First-principles data

SnS-structured monolayer GeTe, relaxed from a polar start | r2SCAN+rVV10 (remark: not checked against measurements) | calculated band gap 0.93 eV
F-terminated α-Al2O3(0001) (10.2 F/nm²), reaction Al* + F* + H2O(g) → Al(OH)* + HF(g) at a top Al atom (originally bonded to 3 F and 3 O), in a rebuilt form of the surface, 1.37 nm² cell | HSE06-D3(BJ)//r2SCAN+rVV10 (remark: not checked against measurements; the surface has many rebuilt forms, and lower ones may exist) | reaction energy of the ligand's uptake -0.24 eV
monoclinic HfO2 (P21/c), In on Hf's site next to Si on Hf's site, charge 0, spin 1/2, about C1 symmetry, nucleus: In with 6 O at 2.09 to 2.32 Å, part of the defect, 2.95 Å from the atom with the most spin | DD-PBE0 on HSE06 geometries (remark: a lower, rearranged state exists) | ¹¹⁵In nuclear quadrupole coupling constant 276 MHz | net spin within the atom's Voronoi cell 0.002 electrons
β-Si3N4(0001) with 6.0 NH2 and 6.0 NH per nm², etch step (*N)2SiF2 + PF3(g) → (*N)SiF3 + *N(PF2) (PF3 breaking the Si-N back bond; once the site has reacted with 1 HF; the site also has a dative bond to *NH2), 1.50 nm² cell | HSE06-D3(BJ)//r2SCAN+rVV10 (remark: not checked against measurements) | adsorption energy E_ads before reaction (negative = exothermic) -0.41 eV